Calculated properties

| Crystal | Space group | System | Method | Remark | Result | measured |
|---|---|---|---|---|---|---|
| layered hexagonal aluminium nitride(0001) surface | - | 6.3 Å thick film | LDA | - | electron affinity 2.54 eV | AlN (phase not stated): electron affinity 1.9 eV (clean surface, approximate) |
| Ru2B3 | P6_3/mmc | - | PBE | - | calculated band gap 0.00 eV | - |
| Ga5P2As3 | Imm2 | - | PBEsol | - | lattice constant a 3.941 Å; lattice constant b 19.69 Å; lattice constant c 5.564 Å; density 4.887 g/cm³; mean distance to the nearest neighbour 2.385 Å; mean distance from Ga to its 4 nearest neighbours 2.412 Å | - |
| Ga3InAs2Sb2 | P3m1 | - | PET-MAD-S 1.6 (machine-learned potential) | - | lowest optical phonon at the zone centre (negative if imaginary) 33.96 cm⁻¹ | - |
| Zr3CN2(10-10) surface | P-3m1 | 5.6 Å thick film | PBEsol | - | density of states within about 0.2 eV of the Fermi level 0.509 states/eV per atom | - |
| Sb2Se3 (antimony(III) selenide) | - | As replacing Se (site 2 of 3) in a sheet, x_As = 5.56% | PBEsol | - | height between the outermost atoms 6.218 Å; mean distance from the doped site to its 3 nearest neighbours 2.704 Å; change in area per atom -2.142 % | - |
| Zn2HgCdS4 | P3m1 | - | r2SCAN | - | lattice constant a 3.966 Å; lattice constant c 13.21 Å | - |
| B-type scandium(III) oxide | C2/m | - | PBEsol | - | lattice constant a 13.15 Å; lattice constant b 3.179 Å; lattice constant c 7.961 Å; density 4.199 g/cm³; mean distance to the nearest neighbour 2.063 Å; β of the conventional cell 100.6 ° | density 4.163 g/cm³ (monoclinic) |
| SiC (carborundum) | Pm | B replacing C (site 2 of 6), 1 of 12 replaced | r2SCAN | - | lattice constant a 5.543 Å; lattice constant b 3.046 Å; lattice constant c 7.795 Å; mean distance from the doped site to its 4 nearest neighbours 1.938 Å; change in volume per atom 0.718 % | - |
| Sb4Se3Te3 | C2/m | nanosheet, 2-layer | HSE06@PBE | - | ionization potential 5.01 eV | - |
| InAlO3 | R3c | - | RPBE+D3 | - | volume 10.6 Å³ per atom | - |
| Ga2In3P4As(11-20) surface | R3m | 4.1 Å thick film | LDA | doubtful: it includes the strain energy of another functional's geometry | surface energy 0.66 J/m² | - |
| tetragonal barium dioxide(110) surface | I4/mmm | 16.0 Å thick film | r2SCAN | - | surface energy 0.49 J/m² | - |
| ZrHfN2 | C2/m | - | PET-OMAD-S (machine-learned potential) | without LO-TO splitting | highest zone-center phonon frequency 549 cm⁻¹ | - |
| PbCs2O3 | Cmc2_1 | Sb replacing Pb, 1 of 6 replaced | r2SCAN+rVV10 | doubtful: the moment doesn't fit the electron count, so bands are partly filled on this k-mesh | net spin moment of the cell 0.506 μB; largest spin moment on one atom 0.071 μB | - |
| SnGe2 | P-3m1 | Bi replacing Sn, 1 of 8 replaced | PBE | - | density of states within about 0.4 eV of the Fermi level 0.210 states/eV per atom | - |
| Sb8Te4SeS7 | Pm | - | r2SCAN+rVV10 | - | calculated band gap 0.58 eV | - |
| AlGaAsSb | P3m1 | - | PBE | - | volume 27.0 Å³ per atom | - |
| CsCl-type RuSi | Pm-3m | (110) surface, 6.2 Å film | PBE | - | surface energy 1.68 J/m² | - |
| Al5InP4As2 | Cm | - | PBE+D3(BJ)+SOC | doubtful: it includes the strain energy of another functional's geometry | energy of mixing from In3P2As and Al3P2As in the Cm structure 14.02 meV/atom | - |
| SnSSe | C2/m | - | r2SCAN+D3(BJ) | - | mean spacing of the layers 6.103 Å | - |
| PdNiK4As4 | C2/m | - | PBEsol | - | bulk modulus 23 GPa | - |
| alpha-trisilicon tetranitride | - | Ga replacing Si (site 2 of 2), 1 of 12 replaced | r2SCAN+rVV10 | doubtful: it includes the strain energy of another functional's geometry | substitution energy 3.90 eV | - |
| MgCd2ZnS4 | P3m1 | - | GLLB-SC | - | hole mass (harmonic mean over directions) 0.609 m_e | - |
| RuHf | - | film, in (110) orientation,, about 9 Å thick, with zirconium in place of the outermost hafnium | PBE+SOC | - | calculated band gap 0.00 eV | - |
| chalcopyrite zinc tin diphosphide(110) surface | I-42d | 8.0 Å thick film | PBEsol | - | mean distance to the nearest neighbour 2.376 Å; distance between the film's outermost nuclei 6.455 Å; shortest distance between two atoms 2.310 Å | - |
| Ca3Hg3As2P | P3 | Te substituting for As (next to 6 Ca and 3 Hg), 1 in 6 | MACE-MPA-0 (machine-learned potential) | - | substitution energy -0.46 eV | - |
| Ru2PbSrO6 | I-42m | - | SevenNet-0 (machine-learned potential) | - | formation energy -1.39 eV per atom | - |
| δ′-niobium(III) nitride(10-10) surface | P6_3/mmc | 7.5 Å thick film | PBEsol | - | density of states within about 0.2 eV of the Fermi level 0.460 states/eV per atom | - |
| CaLaCd2 | - | (110) film, about 11 Å thick, with Y for the outermost Ca | rVV10 | - | density of states within about 0.2 eV of the Fermi level 1.026 states/eV per atom | - |
| ScTaO4 (scandium orthotantalate) | P-1 | (010) surface plane, 10.2 Å thick film | PBEsol | - | ionization potential 3.68 eV | - |
| wurtzite HgTe | P63mc | (10-10) surface, 8.0 Å film | PBEsol | - | mean distance to the nearest neighbour 2.752 Å; distance between the film's outermost nuclei 5.776 Å; shortest distance between two atoms 2.712 Å | - |